DFT results

We ran HSE06 on an O dangling bond (backed by one Si) with added F near the interface of SiO2 on Si(001) (model 2) (3.8 Å into the a-SiO2 from interface 2) (remark: one site in one model; one charge is only metastable; a lower structure may be missing; the passivant doesn't stay bonded at the defect; the defect moves or rebonds away from this site; a nearby site is lower; a lower state of another sort isn't counted; its depth differs with its charge; this method missed its lab check) and found that its Fermi energy relative to the Si VBM at which charge states 0 and -1 are equally stable is -1.29 eV.
We ran r²SCAN on a substitutional Sb at the Si dangling-bond position (2 Si + 1 O back bonds) near Al2O3/Si(001) (0.6 Å inside the Si from interface 2, where its bottom (001) surface meets Al2O3) (remark: one site in one model; one charge is only metastable; the same calculation in HSE06 missed its lab check) and found that its Fermi energy relative to the Si VBM at which charge states 0 and -1 are equally stable is -0.06 eV and its Fermi energy relative to the Si VBM at which charge states -1 and -2 are equally stable is 0.83 eV.
When a complex of one oxygen vacancy and 2 hydrogen atoms near the interface of HfO2 on Si(001) (d = 2.7 Å from interface 1 (upper Si(001)/a-HfO2 interface) into amorphous HfO2) is calculated with TASK (remark: one site in one model; the same calculation in HSE06 missed its lab check), the Fermi energy relative to the Si VBM at which charge states +2 and 0 are equally stable is 0.66 eV.
We ran HSE06 on an O vacancy with added H and F near the interface of Si4O5N2 on Si(001) (0.3 Å into the a-Si4O5N2 from interface 1) (remark: one site in one model; one charge is only metastable; its depth differs with its charge; this method missed its lab check) and found that its Fermi energy relative to the Si VBM at which charge states +2 and +1 are equally stable is -0.25 eV, its Fermi energy relative to the Si VBM at which charge states +2 and 0 are equally stable is -0.75 eV and its Fermi energy relative to the Si VBM at which charge states +1 and 0 are equally stable is -1.24 eV.
When interstitial H near the interface of Si2N2O on Si(001) (8.4 Å into the Si from interface 1, bonded to 2 Si at charge +1, bonded to 1 Si at charge -1) is calculated with TASK (remark: one site in one model; the same calculation in HSE06 missed its lab check), the Fermi energy relative to the Si VBM at which charge states +1 and -1 are equally stable is 0.66 eV.
When interstitial oxygen near the interfaces of a ZrO2/SiO2 bilayer dielectric on Si(001) (1.5 Å into the amorphous SiO2 from interface 3, the second interface of SiO2 with ZrO2, bonded to 1 O + 1 Si at charge 0, bonded to 2 Si at charge -2) is calculated with r²SCAN (remark: one site in one model; one charge is only metastable; not converged with the cell's size; the same calculation in HSE06 missed its lab check), the Fermi energy relative to the Si VBM at which charge states 0 and -1 are equally stable is -0.77 eV, the Fermi energy relative to the Si VBM at which charge states 0 and -2 are equally stable is -1.11 eV and the Fermi energy relative to the Si VBM at which charge states -1 and -2 are equally stable is -1.44 eV.
When V_O+H near the interface of the HfO2/SiO2/Si(001) stack (d = 0.1 Å from interface 1 (upper Si(001)/a-SiO2 interface) into amorphous SiO2) is calculated with r²SCAN (remark: one site in one model; a metastable level in HSE06; the same calculation in HSE06 missed its lab check), the Fermi energy relative to the Si VBM at which charge states +1 and 0 are equally stable is 0.63 eV and the Fermi energy relative to the Si VBM at which charge states 0 and -1 are equally stable is 0.54 eV.
When N on Si's site near the interface of Si3N4 on Si(001) (2.1 Å into the Si from interface 1) is calculated with HISS (remark: one site in one model; includes a wider rearrangement of the stack; the same calculation in HSE06 missed its lab check), the Fermi energy relative to the Si VBM at which charge states +1 and 0 are equally stable is 0.64 eV, the Fermi energy relative to the Si VBM at which charge states 0 and -1 are equally stable is 1.25 eV and the Fermi energy relative to the Si VBM at which charge states -1 and -2 are equally stable is 1.35 eV.